Simulation summary

When Al2Au6IrNi3 (space group P3m1) is calculated with PBEsol, the E_form is 0.0 eV atom⁻¹. When AlCuRu2 (space group P4/mmm) is calculated with RPA@PBEsol (remark: doubtful: it includes the strain energy of another functional's geometry), the E_form is -0.1 eV atom⁻¹.